Task: estimate the GGA-PBEsol result for Pd5Pb7 (space group I4mm).
Answer: density of states within about 0.4 eV of the Fermi energy 0.461 states/eV per atom, polycrystalline shear modulus in the Voigt-Reuss-Hill approximation 20.02 GPa, Young's modulus (Voigt–Reuss–Hill average) 55.69 GPa, single-crystal elastic constant C11 121.2 GPa, single-crystal elastic constant C12 73.59 GPa and single-crystal elastic constant C13 68.89 GPa

Task: estimate the r2SCAN+D3(BJ)-ATM result for MgPt$_{3}$Se$_{8}$ (magnesium platinum selenide) (space group R$\bar{3}$m, no. 166).
Answer: density of states within about 0.4 eV of the Fermi energy 0.442 states/eV per atom

Task: estimate the GGA-PBEsol result for Rb$_{2}$KPdF$_{6}$ (rubidium potassium palladium fluoride) (space group I4/m, no. 87).
Answer: density of states within about 0.4 eV of the Fermi energy 0.303 states/eV per atom, polycrystalline shear modulus in the Voigt-Reuss-Hill approximation 11.78 GPa, Young's modulus (Voigt–Reuss–Hill average) 31.87 GPa, single-crystal elastic constant C11 48.90 GPa, single-crystal elastic constant C12 30.38 GPa and single-crystal elastic constant C13 23.03 GPa

Q: What does r2SCAN+rVV10 give for intermetallic Mn$_{2}$RuAl$_{3}$ (space group P4/mmm, no. 123)?
A: The density of states within about 0.4 eV of the Fermi energy is 0.431 states/eV per atom, the spin polarization P close to the Fermi level is -25.34 % and the largest local magnetic moment (spin contribution) is 3.152 Bohr magnetons.

Q: What does r2SCAN+rVV10 give for PdTeSe (space group P2$_{1}$/c, no. 14)?
A: The density of states within about 0.4 eV of the Fermi energy is 0.500 states/eV per atom.

Q: What does GGA-PBEsol give for CaIn$_{2}$Sb (calcium indium antimonide) (space group C2/m, no. 12)?
A: The density of states within about 0.4 eV of the Fermi energy is 0.431 states/eV per atom.

Task: estimate the GGA-PBEsol result for Ba$_{2}$Mn$_{2}$FeCoP$_{4}$ (space group C222, no. 21).
Answer: density of states within about 0.4 eV of the Fermi energy 0.784 states/eV per atom, polycrystalline shear modulus in the Voigt-Reuss-Hill approximation 58.62 GPa, Young's modulus (Voigt–Reuss–Hill average) 146.0 GPa, maximum zone-centre vibrational frequency of the computational cell 435.5 cm⁻¹, ΔH$_{mix}$ relative to BaMnCoP$_{2}$ (I$\bar{4}$m2) and BaMnFeP$_{2}$ (I$\bar{4}$m2) -2.249 meV/atom and Poisson's ratio (Voigt–Reuss–Hill average) 0.245

Task: estimate the SOGGA11 result for Ag$_{4}$SnGe (silver tin germanide) (space group P1, no. 1).
Answer: density of states within about 0.4 eV of the Fermi energy 0.330 states/eV per atom

Task: estimate the vdW-DF-C09 result for intermetallic Ti$_{3}$Nb$_{3}$W$_{2}$Al$_{4}$ (space group I4/mmm, no. 139).
Answer: density of states within about 0.4 eV of the Fermi energy 0.776 states/eV per atom

Q: What does GGA-PBEsol give for K$_{2}$TiH$_{5}$ (potassium titanium hydride) (space group P4/mmm, no. 123)?
A: The density of states within about 0.4 eV of the Fermi energy is 0.492 states/eV per atom.

Q: What does r2SCAN+D3(BJ)-ATM give for Bi2Pd (space group C2/m)?
A: The density of states within about 0.4 eV of the Fermi energy is 0.409 states/eV per atom.

Q: What does LDA give for intermetallic Ta$_{2}$Ru$_{3}$ (space group Fmmm, no. 69)?
A: The density of states within about 0.4 eV of the Fermi energy is 0.686 states/eV per atom.